DFT results

With r2SCAN+rVV10 with HSE06 band edges, we obtain for orthorhombic GeS(100) grown on orthorhombic Si$_2$N$_2$O(100), fit 2 a valence band lineup (film measured from the substrate) of 2.88 eV and a conduction band lineup (film measured from the substrate) of -2.08 eV.

With r2SCAN+rVV10, we obtain for orthorhombic Ta$_5$B$_6$(010) grown on tetragonal CdZnTe$_2$(001) [zincblende (100)] a d$_{min}$ (film–substrate) of 2.06 angstrom.

Calculations on Sb/BeTe(110) with r2SCAN with HSE06 band edges (remark: this method failed a lab check: a barrier's change between two contacts on one III–V crystal; this method failed a lab check: a barrier's change between two nitrides or other such compounds on Si or Ge) yield a Schottky barrier Φ$_n$ of 1.73 eV and a Schottky barrier Φ$_p$ of 0.677 eV.

With r2SCAN+rVV10, we obtain for cubic GaP(110) grown on rhombohedral B$_6$As(10$\bar{1}$1) a d$_{min}$ (film–substrate) of 1.94 angstrom and an interfacial dipole of -0.881 eV.

With r2SCAN+rVV10 with HSE06 band edges, we obtain for P63/mmc BN(0001) on Fm-3m PbSe(111) a valence band lineup (film measured from the substrate) of -2.79 eV and a conduction band lineup (film measured from the substrate) of 2.41 eV.

With r2SCAN+rVV10 with HSE06 band edges, we obtain for monolayer α-In2Se3 (octahedral In down) on VTe2 (remark: this method failed a lab check: a barrier's change between two contacts, against spectra) a Schottky barrier Φ$_n$ of -0.135 eV and a Schottky barrier Φ$_p$ of 1.67 eV.

With r²SCAN, we obtain for ScPdSn (P$\bar{6}$2c) a modulus of elasticity in shear of 55 GPa and a Young's modulus E of 143 GPa.

Calculations on orthorhombic BaAu$_2$P$_4$(001) grown on cubic MgSe$_2$(110) with r2SCAN+rVV10 yield a W$_{sep}$ of 0.988 J m-2 and a d$_{min}$ (film–substrate) of 2.29 angstrom.

Calculations on cubic InAs(100) grown on h-YInO$_3$(10$\bar{1}$0) with r2SCAN+rVV10 with HSE06 band edges yield a valence band lineup (film measured from the substrate) of 2.59 eV and a conduction band lineup (film measured from the substrate) of -0.691 eV.

With r2SCAN+rVV10, we obtain for cubic ZnS(100) grown on tetragonal Cu$_2$HgGeS$_4$(001) a W$_{sep}$ of 1.22 J m-2, a d$_{min}$ (film–substrate) of 2.27 angstrom and an interfacial dipole of 0.698 eV.

Calculations on cubic SrHg(100) grown on trigonal CdAs$_2$O$_6$(10$\bar{1}$0) with r2SCAN+rVV10 (remark: this method failed a lab check: work of separation) yield a W$_{sep}$ of 3.48 J m-2.

With r2SCAN+rVV10, we obtain for trigonal Ho$_2$O$_2$Se(01$\bar{1}$1) grown on cubic SrTiO$_3$(100) a W$_{sep}$ of 1.62 J m-2, a d$_{min}$ (film–substrate) of 1.99 angstrom and an interfacial dipole of -0.162 eV.

Calculations on pyrite-type PtAs$_2$(100) covered by hexagonal Re(10$\bar{1}$0) with r2SCAN+rVV10 with HSE06 band edges (remark: this method failed a lab check: a barrier's change between two metals on one substrate) yield a Schottky barrier Φ$_n$ of 0.304 eV.

With r2SCAN+rVV10 with HSE06 band edges, we obtain for tetragonal InGaP$_2$(112) [zincblende (110)] covered by rutile-type IrO$_2$(100) (remark: this method failed a lab check: a barrier's change between two metals on one substrate) a Schottky barrier Φ$_n$ of 1.49 eV and a Schottky barrier Φ$_p$ of 0.295 eV.

Calculations on cubic TiW(110) [bcc (110)] grown on cubic InSb(110) with r2SCAN+rVV10 yield a d$_{min}$ (film–substrate) of 2.74 angstrom and an interfacial dipole of 0.627 eV.

Calculations on wurtzite-stannite Cu$_2$ZnSiS$_4$(010) grown on cubic Ge(111) with r2SCAN+rVV10 yield a W$_{sep}$ of 0.854 J m-2, a d$_{min}$ (film–substrate) of 2.38 angstrom and an interfacial dipole of -0.312 eV.

Calculations on rhombohedral BaSiF$_6$(10$\bar{1}$0) grown on tetragonal Sr$_4$P$_2$O(001) with r2SCAN+rVV10 with HSE06 band edges yield a valence band lineup (film measured from the substrate) of -6.23 eV and a conduction band lineup (film measured from the substrate) of 2.18 eV.

Calculations on I41/amd TiO2(101) on P21/m PbTi3O7(100) with r2SCAN+rVV10 with HSE06 band edges yield a valence band lineup (film measured from the substrate) of -1.67 eV and a conduction band lineup (film measured from the substrate) of -1.36 eV.

Calculations on P-3m1 Ag2BaS2(0001) on R-3 MgTiO3(0001) with r2SCAN+rVV10 with HSE06 band edges yield a valence band lineup (film measured from the substrate) of 1.53 eV and a conduction band lineup (film measured from the substrate) of -1.75 eV.

With r2SCAN+rVV10 with HSE06 band edges, we obtain for cubic RbCl(110) grown on tetragonal CuGaS$_2$(110) a valence band lineup (film measured from the substrate) of -2.82 eV and a conduction band lineup (film measured from the substrate) of 1.29 eV.

With r2SCAN+rVV10 with HSE06 band edges, we obtain for zircon-type ThSiO$_4$(100) grown on tetragonal CuGaS$_2$(101) a valence band lineup (film measured from the substrate) of -3.05 eV and a conduction band lineup (film measured from the substrate) of 1.57 eV.

With r2SCAN+rVV10, we obtain for F-43m GaSb(111)A on R-3 ZnGeO3(0001) a W$_{sep}$ of 0.757 J m-2, a d$_{min}$ (film–substrate) of 2.21 angstrom and an interfacial dipole of 0.350 eV.

With a dielectric-dependent hybrid + SOC, we obtain for the SrSnO$_3$–SrTi$_x$Ge$_{1-x}$O$_3$ (x = 0.25) heterointerface, (001) orientation, at the in-plane lattice constant of AgTaO$_3$ a valence band lineup (first layer measured from the second layer) of -0.903 eV, a calculated bandgap of the first layer of 4.67 eV and a calculated bandgap of the second layer of 4.04 eV.

With r2SCAN+rVV10, we obtain for cubic BAs(111)B grown on rhombohedral RbLuS$_2$(0001) a W$_{sep}$ of 0.477 J m-2 and a d$_{min}$ (film–substrate) of 3.49 angstrom.